Computed values

Pt2CuAl (space group P4/mmm), Mn replacing Al, 1 in 8 | PBEsol | electronic density of states near the Fermi level (within about 0.4 eV) 0.243 states/eV per atom | spin polarization near the Fermi level 8.77 % | total spin moment ms of the cell 4.447 μB | max. atomic spin moment ms 3.815 μB
Ti5Mo3N4 (space group Pmm2) | GAM | electronic density of states near the Fermi level (within about 0.4 eV) 0.668 states/eV per atom
Pd3Au7 (space group C2/m) | PBEsol | electronic density of states near the Fermi level (within about 0.4 eV) 0.405 states/eV per atom | arithmetic mean of the Voigt and Reuss shear moduli 40.71 GPa | modulus of elasticity (Hill average) 113.8 GPa | polycrystalline Poisson's ratio ν (Hill average) 0.397
TiV5Sn2 (space group P-4m2), Ge substituting for Sn, 1 in 8 | optB88-vdW | electronic density of states near the Fermi level (within about 0.4 eV) 1.400 states/eV per atom
Sr2AuIn3 (space group Cm), neutral In vacancy (site 2 of 3), 24-atom cell | r2SCAN | electronic density of states near the Fermi level (within about 0.4 eV) 0.502 states/eV per atom
Zr2Si (space group I4/mcm), Bi replacing Si, 1 in 8 | r2SCAN | electronic density of states near the Fermi level (within about 0.4 eV) 0.493 states/eV per atom
MgZrGa2 (space group P4/mmm), neutral N interstitial, 32-atom cell | r²SCAN+SOC | electronic density of states near the Fermi level (within about 0.4 eV) 0.320 states/eV per atom
Sc5As4Se (space group Immm), neutral O interstitial, 30-atom cell | r²SCAN+D3(BJ) | electronic density of states near the Fermi level (within about 0.4 eV) 0.139 states/eV per atom
Cr3Ge (space group Pm-3n), Cd substituting for Ge, 1 in 8 | HSE03 | electronic density of states near the Fermi level (within about 0.4 eV) 0.594 states/eV per atom
BaSr4Ca4 (space group I4/mmm), neutral N interstitial, 27-atom cell | HSE06 | electronic density of states near the Fermi level (within about 0.4 eV) 0.896 states/eV per atom
gamma′-TaCo3, Be replacing Co, 4.17% Be | TM | electronic density of states near the Fermi level (within about 0.4 eV) 0.846 states/eV per atom
Ti2PdSiGe (space group Pmc21) | optB88-vdW | electronic density of states near the Fermi level (within about 0.4 eV) 0.660 states/eV per atom
L12 Ni3Sn (space group Pm-3m), Cr replacing Sn, 1 in 8 | PBEsol | electronic density of states near the Fermi level (within about 0.4 eV) 0.828 states/eV per atom | max. atomic spin moment ms 1.254 μB
orthorhombic SrCuO2, La replacing Sr, 1 in 8 | WC | electronic density of states near the Fermi level (within about 0.4 eV) 0.219 states/eV per atom
Pa3P4 (space group I-43d), Cl replacing P, 1 in 16 | HSE06 | electronic density of states near the Fermi level (within about 0.4 eV) 0.788 states/eV per atom
Ba3CaIr2O9 (space group P-3m1), neutral Ba vacancy (site 2 of 2), 30-atom cell | PBEsol (remark: doubtful) | electronic density of states near the Fermi level (within about 0.4 eV) 0.567 states/eV per atom | spin polarization near the Fermi level -1.66 % | total spin moment ms of the cell 2.113 μB | max. atomic spin moment ms 0.622 μB
Zr9Mo4O3 (space group P63/mmc), Hf replacing Zr (14-fold site), 1 in 18 | HSE06 | electronic density of states near the Fermi level (within about 0.4 eV) 0.470 states/eV per atom
SrGa2Al6 (space group P4/mmm), Ge replacing Al (site 2 of 3), 1 in 24 | PBEsol | electronic density of states near the Fermi level (within about 0.4 eV) 0.432 states/eV per atom
Sr5Ga2 (space group C2/c) | HSE06 | electronic density of states near the Fermi level (within about 0.4 eV) 0.767 states/eV per atom
Y2Ni4ZnAs3 (space group C222) | LDA | electronic density of states near the Fermi level (within about 0.4 eV) 0.569 states/eV per atom
Ti2Mo2CN3 (space group P3m1), Nb substituting for Ti (next to 3 C and 3 N), 1 in 8 | r2SCAN (remark: doubtful: the cells may differ in a second way, such as a distortion that only some of them made, so their differences needn't come from the stated change) | electronic density of states near the Fermi level (within about 0.4 eV) 0.344 states/eV per atom | spin polarization near the Fermi level -7.80 % | total spin moment ms of the cell 3.018 μB
RuN2 (space group Pnnm) | r2SCAN | electronic density of states near the Fermi level (within about 0.4 eV) 0.446 states/eV per atom
LaAg2Si2 (space group I4/mmm), Ga replacing Si, 1 in 10 | r²SCAN+SOC | electronic density of states near the Fermi level (within about 0.4 eV) 0.274 states/eV per atom
HfFeIn5 (space group Pmmm), neutral Hf antisite on the Fe site, 28-atom cell | r2SCAN | electronic density of states near the Fermi level (within about 0.4 eV) 0.453 states/eV per atom | spin polarization near the Fermi level -8.46 % | total spin moment ms of the cell 2.361 μB | max. atomic spin moment ms 2.463 μB